First-principles data

When a free-standing slab model of the (011) surface of polar orthorhombic Pmn2_1 HfO$_2$ containing 5 cation layers (indexed on a 3.4 × 5.1 × 3.8 Å cell, with 4 H2O taken up on each face per 43 Å² cell, faces named by its polarization as cut) is calculated with one-shot HSE06 on r2SCAN+rVV10 orbitals and geometries (remark: the same calculation in r2SCAN+rVV10 missed its lab check; the film left that phase as it relaxed, and what it became depends on the search; rough, as the bare film leaves this phase), the integral adsorption energy per H$_2$O, starting from the uncovered film (negative for exothermic uptake) is -0.941 eV.
We ran LDA on r2SCAN+rVV10 geometries on a free-standing (001) slab of polar orthorhombic (Pca21) Hf$_{0.5}$Zr$_{0.5}$O$_2$ with 6 cation layers (polar axis along c, alternating Hf/Zr layers, uptake of 4 H$_2$O per 26 Å² on each face, face polarity labels taken from the as-cut slab) (remark: the same calculation in r2SCAN+rVV10 missed its lab check; the film left that phase as it relaxed, and what it became depends on the search; rough, as the bare film leaves this phase) and found that its integral adsorption energy per H$_2$O, starting from the uncovered film (negative for exothermic uptake) is -1.516 eV.
We ran r2SCAN on r2SCAN+rVV10 geometries on a free-standing (001) slab of polar orthorhombic (Pca21) ZrO$_2$ with 6 cation layers (polar c axis, 1×2 supercell, 3 F⁻ adsorbed on the positive surface and as many O replaced by F on the negative surface per 53 Å² cell) (remark: not checked against measurements; includes the effect of the field from its faces' net charge; rough, as the bare film leaves this phase) and found that its reaction energy per pair of surface charges added to the bare film, consuming HF and releasing H$_2$O (negative = favorable) is -2.641 eV.